According to r2SCAN, tetragonal B<sub>15</sub>H<sub>2</sub>La<sub>3</sub> (#139) has an absolute reflectance anisotropy between polarizations at 633 nm of 4 points, an average interband ε<sub>2</sub> from 800 to 2500 nm of 15.4, an average 700–1350 nm optical absorption per particle volume for a small spherical nanoparticle in water of 22.6 μm² per μm³ and an average 400–700 nm optical absorption per particle volume for a small spherical nanoparticle in water of 14.5 μm² per μm³.

According to r²SCAN+rVV10, orthorhombic Ge<sub>2</sub>SSe (#31) has a net magnetic moment μ of 0.00 μB/atom.

At the r²SCAN+U+rVV10 level, monoclinic Cl<sub>5</sub>CuTe (#5) shows a net magnetic moment μ of 0.00 μB/atom.

According to derived from AMSET without the carriers' screening of phonons (r²SCAN's bands fitted to HSE06's, with spin-orbit coupling), and from the phonons' Boltzmann equation (r²SCAN), orthorhombic AsK<sub>2</sub>P (#19) (temperature: 300) has a peak n-type ZT at 600 K with the lattice thermal conductivity scaled from 300 K of 0.32.

At the Boltzmann equation in PET-MAD, on a structure that the potential relaxed and DFT didn't level, monoclinic Ba<sub>3</sub>Sb<sub>3</sub>Sc (#12) (temperature: 300) shows an isotropic average of the lattice thermal conductivity κ<sub>l</sub> at 300 K from MLP-based BTE calculations of 0.61 W m-1 K-1, a highest principal lattice thermal conductivity at 300 K from the Peierls–Boltzmann equation with a machine-learned force field of 0.71 W m-1 K-1, a lowest directional lattice thermal conductivity at 300 K from the Boltzmann transport equation with a machine-learning interatomic potential of 0.48 W m-1 K-1, a lattice thermal conductivity anisotropy ratio κ<sub>max</sub>/κ<sub>min</sub> at 300 K (BTE, machine-learned potential) of 1.48, an isotopically pure mean κ<sub>L</sub> at 300 K (MLIP, BTE) of 0.61 W m-1 K-1 and a mean relative phonon linewidth at 300 K (BTE, machine-learning potential) of 3.13 %.

According to r2SCAN, orthorhombic MoTa<sub>3</sub>Tc<sub>3</sub> (#65) has a theoretical density of 13.91 g/cc, an energy above the lowest-energy combination of other phases of 27 meV/atom, an E<sub>coh</sub> of 7.37 eV per atom and a total density of states (TDOS) at E<sub>F</sub> of 0.26 per eV per atom.

According to HSE06, monoclinic O<sub>5</sub>PbSr<sub>4</sub> (#12) has a calculated E<sub>g</sub> of 3.88 eV.

According to HSE06, Ba₂PrAsS₂ (I4/mmm, #139) (remark: 4f levels left out) has a calculated E<sub>g</sub> of 0.50 eV.

At the r²SCAN+rVV10 level, KCu4Sb2 (R-3m) shows a theoretical density of 6.29 g/cc, an energy above the lowest-energy combination of other phases of 11 meV/atom, an E<sub>coh</sub> of 3.45 eV per atom and a total density of states (TDOS) at E<sub>F</sub> of 0.24 per eV per atom.

At the r2SCAN level, orthorhombic indium monosulfide (#71) shows a B<sub>0</sub> of 40 GPa.

According to r2SCAN, Ba3HgAl2O5Te (P213) (temperature: 300) has a κ<sub>ph</sub> ∥ c (300 K, BTE, r2SCAN) of 1.16 W m-1 K-1.

At the r2SCAN level, the (101) surface of Sr2LaAlO5 (P21/c) shows an IP of 4.98 eV.

At the r2SCAN level, Na2ZnSiO4 (C2221) shows a net magnetic moment μ of 0.00 μB/atom.

According to r2SCAN, monoclinic Mg<sub>2</sub>O<sub>12</sub>Si<sub>5</sub> (#13) has a net magnetic moment μ of 0.00 μB/atom.

At the the Boltzmann equation for a metal (on r²SCAN's electron-phonon coupling, with PBEsol's spin-orbit correction) level, HfNbAs (Pnma) (spin-orbit: if heavy) shows an intrinsic (phonon-limited) resistivity ρ at 300 K of 52.72 μΩ cm, a phonon-limited resistivity at 300 K along the most conductive direction (r2SCAN, with any spin-orbit correction) of 45.79 μΩ cm, a ratio of worst-direction to best-direction resistivity in r2SCAN, after any SOC correction of 1.57, an electron mean free path at 300 K of 4.7 nm, a τ<sub>Drude</sub> (300 K, r2SCAN, SOC-corrected where applicable) of 10.4 fs and a ρ(300 K) for 8 nm × 8 nm wire (r2SCAN, SOC-corrected where applicable) of 66.1 μΩ cm.

According to derived from AMSET without the carriers' screening of phonons (r²SCAN's bands fitted to HSE06's, with spin-orbit coupling), and from the phonons' Boltzmann equation (r²SCAN), orthorhombic Cu<sub>3</sub>Po<sub>4</sub>Ta (#42) has a peak n-type ZT at 900 K with the lattice thermal conductivity scaled from 300 K of 2.68.

At the phonons at Γ and the response to a field (r²SCAN+rVV10) level, ZnAs2 (P41212) (temperature: 600, bands: hse06, carriers: electrons, doping: 19) shows a static dielectric constant used in AMSET of 11.6 and an effective polar optical phonon energy of 25 meV.

According to r²SCAN+rVV10, PbBi3 (R-3m) has a theoretical density of 10.08 g/cc, an energy above the lowest-energy combination of other phases of 38 meV/atom, an E<sub>coh</sub> of 2.65 eV per atom and a total density of states (TDOS) at E<sub>F</sub> of 0.46 per eV per atom.

At the r2SCAN level, monoclinic CdCs<sub>4</sub>Ga<sub>12</sub>P<sub>4</sub>Sb<sub>6</sub> (#8) shows a G-modulus of 40 GPa and a Young's modulus of 94 GPa.

According to r2SCAN, BaLa2ZnO5 (I4/mcm) (temperature: 300) has a κ<sub>ph</sub> ∥ c (300 K, BTE, r2SCAN) of 2.82 W m-1 K-1.

At the r²SCAN+rVV10 level, the (01-14) surface of ZnGe4Te5 (P3m1) shows a surface energy per unit area of 0.40 J/m2.

At the r²SCAN+rVV10 level, trigonal Bi<sub>2</sub>Te<sub>3</sub>Tl (#164) shows a degree of current spin polarization (negative when minority-spin dominated) of 0.00 %, a r.m.s. velocity on the Fermi surface of 6.29 10⁵ m/s, a minimum plasma frequency over all directions of 2.72 eV, a ρ × λ of 22.1 10⁻¹⁶ Ω m², a ρ<sub>0λ</sub> along the optimal transport axis of 18.3 10⁻¹⁶ Ω m² and a resistivity–mean free path product along the least favorable axis of 38.3 10⁻¹⁶ Ω m².

At the r²SCAN+rVV10 level, GaSn2Ge2 (I-4) shows a theoretical density of 5.51 g/cc, an energy above the lowest-energy combination of other phases of 79 meV/atom, an E<sub>coh</sub> of 3.54 eV per atom and a total density of states (TDOS) at E<sub>F</sub> of 0.40 per eV per atom.

At the Meep, on r²SCAN with the gap of HSE06 level, monoclinic MoN<sub>4</sub>Sc<sub>3</sub> (#13) shows a wire-grid PER at 365 nm of 21.3 dB and a 365 nm transmittance as a wire-grid polarizer of 65 %.

At the r²SCAN+U level, K4Cu3O2(BO3) (P21/m) shows a G-modulus of 13 GPa and a Young's modulus of 34 GPa.

At the r²SCAN+rVV10 level, monoclinic PbS<sub>2</sub>Sn (#11) shows a G-modulus of 20 GPa and a Young's modulus of 50 GPa.

At the phonons alone in r²SCAN, at 300 K level, hexagonal B<sub>4</sub>ScTb (#191) shows an electron mean free path λ at 300 K (r2SCAN) of 9.8 nm.

According to r2SCAN, tetragonal Be<sub>5</sub>Se<sub>2</sub>Te<sub>3</sub> (#119) has an aa component of the lattice thermal conductivity tensor at 300 K (BTE with r2SCAN force constants) of 41.85 W m-1 K-1, a phonon thermal conductivity along b at 300 K from r²SCAN Boltzmann transport calculations of 41.85 W m-1 K-1, a κ<sub>ph</sub> ∥ c (300 K, BTE, r2SCAN) of 22.37 W m-1 K-1, a phonon mean free path at 50% cumulative lattice thermal conductivity at 300 K (BTE, r2SCAN) of 116.9 nm, a r2SCAN-BTE orientationally averaged lattice thermal conductivity at 300 K in the isotopically pure limit of 48.12 W m-1 K-1 and a relative weight of four-phonon processes in the scattering of heat-conducting phonons at 300 K (r2SCAN Boltzmann transport) of 6.2 %.

At the r²SCAN with the coupling to phonons level, monoclinic Ti<sub>5</sub>C<sub>4</sub>H (#12) shows a γ (r2SCAN, with SOC correction if any) of 8.18 mJ/(mol K²).

At the PBEsol, with HSE06's band energies level, CuBe2BS4 (I-42m) (carriers: electrons) shows an acoustic-mode share of the resistance to electron transport, to the nearest 5 percent of 15 % and a conduction-band density-of-states mass from the HSE06 band structure of 0.47 m_e.

According to r2SCAN, the (001) surface of Ba3Ca2Ge2N6 (C2/m) has a surface energy per unit area of 0.91 J/m2.

At the r²SCAN, intrinsic part, bands filled at 300 K level, rhombohedral Bi<sub>2</sub>Mg (#166) shows a spin Hall conductivity (r2SCAN) of 418 ħ/e S/cm and a SHC for spin along the spin-current direction (r2SCAN) of 170 ħ/e S/cm.